Calculated properties

MACE-MPA-0 (machine-learned potential) run on KRbLaYS4 [P2/m] finished: Debye temperature from elastic constants = 279.4 K
PBEsol run on RbRhS2 [R3m] finished: Debye temperature from elastic constants = 325.6 K
PBEsol run on CaLaAsTe [R3m] finished: Debye temperature from elastic constants = 257.7 K
PBEsol run on ordered Hg0.25Cd0.75S0.5Se0.5 [Pmm2] finished: Debye temperature from elastic constants = 184.2 K